DFT results

Ni<sub>2</sub>Sc<sub>2</sub>Zn<sub>3</sub> (C2/m) / r2SCAN meta-GGA / electronic DOS at the Fermi energy 0.52 per eV per atom
PuSbTe (P4/nmm) / r2SCAN+rVV10 / electronic DOS at the Fermi energy 0.17 per eV per atom
Mn<sub>2</sub>Tb (Cmcm) / r2SCAN meta-GGA / electronic DOS at the Fermi energy 0.82 per eV per atom
ordered ScPtGe<sub>0.5</sub>Si<sub>1.5</sub> (Cm) / r2SCAN meta-GGA / electronic DOS at the Fermi energy 0.25 per eV per atom
Al<sub>2</sub>Nb<sub>2</sub>Zr (P4/mbm) / r2SCAN meta-GGA / electronic DOS at the Fermi energy 0.59 per eV per atom
EuPSn (P4/nmm) / r2SCAN+rVV10 / electronic DOS at the Fermi energy 0.58 per eV per atom
FeO<sub>6</sub>Pt<sub>2</sub> (P-31m) / r2SCAN meta-GGA / electronic DOS at the Fermi energy 0.43 per eV per atom
Hg<sub>5</sub>Pd<sub>2</sub> (P4/mbm) / r2SCAN meta-GGA / electronic DOS at the Fermi energy 0.42 per eV per atom
Mn2Pt5Cu (I4/mmm) / r2SCAN meta-GGA / electronic DOS at the Fermi energy 0.46 per eV per atom
B<sub>10</sub>IrLa<sub>2</sub> (Pbam) / r2SCAN meta-GGA / electronic DOS at the Fermi energy 0.16 per eV per atom
Ca6Ag2N (P21/c) / r2SCAN meta-GGA / electronic DOS at the Fermi energy 0.47 per eV per atom
Co4Ir (I4/m) / r2SCAN meta-GGA / electronic DOS at the Fermi energy 0.72 per eV per atom